First-principles data

At the harmonic transition-state theory on RPBE//rev-vdW-DF2 level, the reaction cyclo[C(CH2)CHCHCHCH]* + O* → cyclo[C(CH)CHCHCHCH]* + OH* on Ru(0001) shows a common logarithm of the rate constant of the forward reaction in s⁻¹ per site, at 200 °C and unit coverages of -5.1, a common logarithm of the rate constant of the forward reaction in s⁻¹ per site, at 300 °C and unit coverages of -1.9, a common logarithm of the rate constant of the forward reaction in s⁻¹ per site, at 400 °C and unit coverages of 0.3 and a log10 of the reverse rate constant in s⁻¹ at 300 °C, per site at unit coverages of 5.7.
At the harmonic transition-state theory on RPBE//rev-vdW-DF2 level, *AlI2 + *CuCl → *AlClI2 + *Cu on Al-terminated θ-phase CuAl2(001) shows a common logarithm of the rate constant of the forward reaction in s⁻¹ per site, at 200 °C and unit coverages of 10.0, a common logarithm of the rate constant of the forward reaction in s⁻¹ per site, at 300 °C and unit coverages of 10.5 and a common logarithm of the rate constant of the forward reaction in s⁻¹ per site, at 400 °C and unit coverages of 10.8.
At the harmonic transition-state theory on rev-vdW-DF2 level, the reaction AlH3(N(CH3)3)* → AlH3* + N(CH3)3* on Al/Ni-terminated NiAl(110) precovered with 3.7 (Cp) per nm² (1.64 nm² cell) (remark: this method missed its lab check on clean surfaces' barriers; only an estimate, as no saddle converged; may be too fast, as any rise to the separated fragments isn't counted) shows a lg(k_fwd/s⁻¹) at 200 °C of 6.5, a lg(k_fwd/s⁻¹) at 300 °C of 7.7, a lg(k_fwd/s⁻¹) at 400 °C of 8.5 and a log10 of the reactive sticking coefficient at 300 °C, neglecting site blocking by the layer of -2.2.
At the harmonic transition-state theory on optB88-vdW//rev-vdW-DF2 level, Ir(CH2CHCH2)(CO)(ads) → Ir(CH2CHCH2)(ads) + CO(ads) on Ir(111) (remark: the same calculation in rev-vdW-DF2 missed its lab check on barriers) shows a lg(k_fwd/s⁻¹) at 200 °C of 10.7, a lg(k_fwd/s⁻¹) at 300 °C of 11.1, a lg(k_fwd/s⁻¹) at 400 °C of 11.3 and a log10 of the reverse rate constant in s⁻¹ at 300 °C, per site at unit coverages of 8.9.
At the harmonic transition-state theory on optB88-vdW//rev-vdW-DF2 level, the elementary step TiBr2(ads) + H(ads) → TiBr(ads) + HBr(ads) on C54-TiSi2(111) with Si termination (remark: the same calculation in rev-vdW-DF2 missed its lab check on barriers) shows a common logarithm of the rate constant of the forward reaction in s⁻¹ per site, at 200 °C and unit coverages of -1.9, a common logarithm of the rate constant of the forward reaction in s⁻¹ per site, at 300 °C and unit coverages of 0.7, a common logarithm of the rate constant of the forward reaction in s⁻¹ per site, at 400 °C and unit coverages of 2.6 and a log10 of the reverse rate constant in s⁻¹ at 300 °C, per site at unit coverages of 11.6.
At the harmonic transition-state theory on rev-vdW-DF2 level, the reaction SiHN(C(CH3)(NCH(CH3)2))(CH(CH3)2)* → SiN(C(CH3)(NCH(CH3)2))(CH(CH3)2)* + H* on Co/Si-terminated CoSi2(110) (remark: this method missed its lab check on barriers; the saddle has no imaginary mode on a rigid slab; the surface itself rearranges) shows a lg(k_fwd/s⁻¹) at 200 °C of 7.2, a lg(k_fwd/s⁻¹) at 300 °C of 8.4, a lg(k_fwd/s⁻¹) at 400 °C of 9.2 and a log10 of the reverse rate constant in s⁻¹ at 300 °C, per site at unit coverages of 3.0.
According to harmonic transition-state theory on RPBE//rev-vdW-DF2, the reaction COOH* → CO* + OH* on Mo(321) has a lg(k_fwd/s⁻¹) at 200 °C of 5.5, a lg(k_fwd/s⁻¹) at 300 °C of 6.8, a lg(k_fwd/s⁻¹) at 400 °C of 7.8 and a log10 of the reverse rate constant in s⁻¹ at 300 °C, per site at unit coverages of -7.9.
At the harmonic transition-state theory on rev-vdW-DF2 level, the reaction cyclo[CH(O)CHCH2CHCHCH]* → cyclo[CCH(O)CHCHCHCH2]* + H* on Rh(211) (remark: this method missed its lab check on barriers) shows a lg(k_fwd/s⁻¹) at 200 °C of 9.4, a lg(k_fwd/s⁻¹) at 300 °C of 10.0, a lg(k_fwd/s⁻¹) at 400 °C of 10.4 and a log10 of the reverse rate constant in s⁻¹ at 300 °C, per site at unit coverages of 6.1.
At the harmonic transition-state theory on RPBE//rev-vdW-DF2 level, the surface reaction HfCl4* + H* ⟶ HfCl3* + HCl* on the Hf/N-terminated HfN(100) slab (remark: the program warned about an electronic state; freeing the products takes more than this barrier; probably too high; only an estimate, as no saddle converged; a reactant or product has no intact minimum) shows a common logarithm of the rate constant of the forward reaction in s⁻¹ per site, at 200 °C and unit coverages of -16.6, a common logarithm of the rate constant of the forward reaction in s⁻¹ per site, at 300 °C and unit coverages of -11.1 and a common logarithm of the rate constant of the forward reaction in s⁻¹ per site, at 400 °C and unit coverages of -7.2.
According to harmonic transition-state theory on rev-vdW-DF2, the elementary step Ta(NH3)I3* → Ta(NH2)I3* + H* on the N-terminated (10-11) surface of ε-phase TaN (remark: this method missed its lab check on barriers; further bonds break past the saddle) has a lg(k_fwd/s⁻¹) at 200 °C of 7.7, a lg(k_fwd/s⁻¹) at 300 °C of 8.5, a lg(k_fwd/s⁻¹) at 400 °C of 9.1 and a log10 of the reverse rate constant in s⁻¹ at 300 °C, per site at unit coverages of -2.5.
According to harmonic transition-state theory on r2SCAN+rVV10//rev-vdW-DF2, the fragmentation of adsorbed SiCl2OH into SiCl2 and OH adspecies on Si-terminated t-MoSi2(112) (remark: the same calculation in rev-vdW-DF2 missed its lab check on barriers) has a lg(k_fwd/s⁻¹) at 200 °C of 11.4, a lg(k_fwd/s⁻¹) at 300 °C of 11.7, a lg(k_fwd/s⁻¹) at 400 °C of 11.8 and a log10 of the reverse rate constant in s⁻¹ at 300 °C, per site at unit coverages of 9.8.
At the harmonic transition-state theory on RPBE//rev-vdW-DF2 level, the reaction vtms* → Si(CH3)3* + CH2CH* on Cu(111) (vtms: vinyltrimethylsilane, SiC5H12) (remark: the reactant is unbound in this method, so this means little) shows a lg(k_fwd/s⁻¹) at 200 °C of -0.5, a lg(k_fwd/s⁻¹) at 300 °C of 1.6 and a lg(k_fwd/s⁻¹) at 400 °C of 3.2.
According to harmonic transition-state theory on r2SCAN+rVV10//rev-vdW-DF2, the formation of adsorbed cyclopentadiene and H* from cyclo[CH2CH2CHCHCH]* on W(110) (remark: the same calculation in rev-vdW-DF2 missed its lab check on barriers) has a lg(k_fwd/s⁻¹) at 200 °C of 12.0, a lg(k_fwd/s⁻¹) at 300 °C of 12.2, a lg(k_fwd/s⁻¹) at 400 °C of 12.3 and a log10 of the reverse rate constant in s⁻¹ at 300 °C, per site at unit coverages of 5.3.
At the harmonic transition-state theory on r2SCAN+rVV10//rev-vdW-DF2 level, CHNH_ad → HCN_ad + H_ad on RhSi(011) (MnP-type, Si-terminated, axes b < a < c) (remark: the same calculation in rev-vdW-DF2 missed its lab check on barriers) shows a lg(k_fwd/s⁻¹) at 200 °C of -1.4, a lg(k_fwd/s⁻¹) at 300 °C of 1.1, a lg(k_fwd/s⁻¹) at 400 °C of 2.9 and a log10 of the reverse rate constant in s⁻¹ at 300 °C, per site at unit coverages of 5.0.
According to harmonic transition-state theory on optB88-vdW//rev-vdW-DF2, the dissociation of SiIOC(CH3)(CHC(CH3)(O))* into acac* and SiI* on Si-terminated IrSi(011) (b < a < c setting) (acac: acetylacetonate) (remark: the same calculation in rev-vdW-DF2 missed its lab check on barriers; a much lower path may exist) has a lg(k_fwd/s⁻¹) at 200 °C of 1.8, a lg(k_fwd/s⁻¹) at 300 °C of 4.0 and a lg(k_fwd/s⁻¹) at 400 °C of 5.6.
According to harmonic transition-state theory on RPBE//rev-vdW-DF2, the bond-breaking step that turns adsorbed CH3N(CH3)CH2CHN(CH2)CH3 into adsorbed CH3N(CH3)CH2CN(CH2)CH3 plus hydrogen adatom on Al/Co-terminated CoAl(110) has a lg(k_fwd/s⁻¹) at 200 °C of 7.0, a lg(k_fwd/s⁻¹) at 300 °C of 8.1, a lg(k_fwd/s⁻¹) at 400 °C of 8.9 and a log10 of the reverse rate constant in s⁻¹ at 300 °C, per site at unit coverages of 3.2.